DFT results

- SiF3I adsorbed on the Si-terminated Mo5Si3(110) surface: rev-vdW-DF2 (remark: this method missed its lab check on binding energies) Gibbs adsorption energy within the harmonic approximation at 200 °C and 10 Pa 0.84 eV, Gibbs adsorption energy within the harmonic approximation at 300 °C and 10 Pa 1.08 eV, Gibbs adsorption energy within the harmonic approximation at 400 °C and 10 Pa 1.32 eV
- Al(N(CH3)2)Cl2 adsorbed on Al/Cu-terminated θ-CuAl2(101): rev-vdW-DF2 (remark: this method missed its lab check on binding energies) Gibbs adsorption energy within the harmonic approximation at 200 °C and 10 Pa -0.74 eV, Gibbs adsorption energy within the harmonic approximation at 300 °C and 10 Pa -0.46 eV, Gibbs adsorption energy within the harmonic approximation at 400 °C and 10 Pa -0.19 eV
- Al(CH2CHCH2)I2 adsorbed on the Al-terminated NiAl(100) surface: optB88-vdW//rev-vdW-DF2 (remark: the same calculation in rev-vdW-DF2 missed its lab check on binding energies) Gibbs adsorption energy within the harmonic approximation at 200 °C and 10 Pa -2.31 eV, Gibbs adsorption energy within the harmonic approximation at 300 °C and 10 Pa -1.99 eV, Gibbs adsorption energy within the harmonic approximation at 400 °C and 10 Pa -1.67 eV
- AlF adsorbed on Rh(100): r2SCAN+rVV10//rev-vdW-DF2 (remark: the same calculation in rev-vdW-DF2 missed its lab check on binding energies) Gibbs adsorption energy within the harmonic approximation at 200 °C and 10 Pa -3.03 eV, Gibbs adsorption energy within the harmonic approximation at 300 °C and 10 Pa -2.79 eV, Gibbs adsorption energy within the harmonic approximation at 400 °C and 10 Pa -2.56 eV